First-principles data

r²SCAN+rVV10 predicts that a surface Rh atom (bonded to H and 9 Rh; level with the adsorbate-free surface's top heavy atom; one of 2 alike) beside the adsorbed product of the step NH2* → NH* + H* (earlier: NH2 is adsorbed alone) on bare Rh(111) slab (coverage 1.01 per nm²) (remark: the product may have lower forms) has a bond length Rh-H of 1.86 Å, a shortest bond length Rh-Rh of 2.66 Å and a longest bond length Rh-Rh of 2.71 Å.